We ran DFT-r2SCAN on rhombohedral YAgPo2 in R-3m, no. 166 and found that its V/N is 32 Å³/atom. When triclinic ordered LiIn0.5Al0.5S0.5Se1.5 in P1, no. 1 is calculated with PET-OMat-S (machine-learned potential), the V/N is 24 Å³/atom.